- (101) face of α-cristobalite SiO2 carrying 4.9 NH2 per nm², etch step (*O)3Si(OH) + H2O(g) → (*O)2Si(OH)2 + *OH (H2O breaking the Si-O back bond), 1.63 nm² cell: transition-state theory on rev-vdW-DF2//r²SCAN+rVV10 (remark: r2SCAN+rVV10 missed its lab check on barriers; a higher saddle may lie on the way; the surface is metastable, as it has a lower form) log₁₀ of the barrier-crossing rate (s⁻¹ per free site) from the gas phase at 25 °C and 1 Torr -16.4, log₁₀ of the barrier-crossing rate (s⁻¹ per free site) from the gas phase at 250 °C and 1 Torr -8.6, log₁₀ of the barrier-crossing rate (s⁻¹ per free site) from the gas phase at 600 °C and 1 Torr -4.3, log10 of the forward rate constant (s⁻¹) at 25 °C, starting from the adsorbed reactant -12.9, log10 of the forward rate constant (s⁻¹) at 250 °C, starting from the adsorbed reactant -1.9, log10 of the forward rate constant (s⁻¹) at 600 °C, starting from the adsorbed reactant 4.0